r2SCAN gives Ho4Zr3O12 (P-1) a hole mass (at 14° from a) of 1.9 m_e, a hole mass (at 13° from the normal to the ab plane) of 4.2 m_e and a hole mass (at 13° from b) of 6.9 m_e.

r2SCAN gives Ti3Cu4In2 (P-3m1) a bulk modulus of 125 GPa.

r2SCAN + SOC predicts that RbLiZrBr6 (P-31c) has a valence spin splitting of 0.00 meV, a valence spin splitting coefficient α of 0.00 eV Å, a conduction spin splitting of 0.00 meV and a conduction spin splitting coefficient α of 0.00 eV Å.

r2SCAN+rVV10 gives C12H10CuN2O6 (Cc) a formation energy of -0.41 eV/atom.

r2SCAN+rVV10 gives TlLa2AgS4 (Cmcm) a nearest neighbours (Ag–S) of 2.52 Å, a nearest neighbours (La–S) of 2.87 Å and a nearest neighbours (Tl–S) of 3.16 Å.

r2SCAN+rVV10 gives Na4Ce3PaSe8 (R-3m) a net magnetic moment of 0.31 μB/atom.

r2SCAN+rVV10 predicts that Rb2KUSe4 (P2/m) has an energy above hull of 25 meV/atom, a cohesive energy of 3.89 eV/atom, a density of 4.78 g/cm³ and a formation energy with spin-orbit coupling of -1.475 eV/atom.

r2SCAN shifted to the HSE06 gap gives Ra3(AsO4)2 (R-3m) a refractive index at 589 nm (across c) of 1.82 and a refractive index at 589 nm (along c) of 1.83.

r2SCAN+U predicts that K6Na2MnW6O24·12H2O (R-3m) has a site moments (Mn) of 2.74 μB.

r2SCAN gives RbMg4Tl5 (P4/mmm) a nearest neighbours (Mg–Tl) of 3.15 Å and a nearest neighbours (Rb–Rb) of 3.73 Å.

r2SCAN predicts that LaRhGeN (P4/nmm) has a permittivity at 633 nm (ε1) of 6.7 and a permittivity at 633 nm (ε2) of 5.1.

r2SCAN+rVV10 predicts that cesium tetrabromogallate (CsGaBr4) (Pnma) has a density of 3.94 g/cm³.